Computed values

C12H17Cl2N2O3Re (#1) by r2SCAN+rVV10 shifted to the HSE06 gap => refractive index n for 589 nm light polarised at 22° to the c axis 1.72, refractive index at 589 nm in a direction 29° from the a axis 1.79, real part of the refractive index at 589 nm with the electric field 50° off the b axis 1.80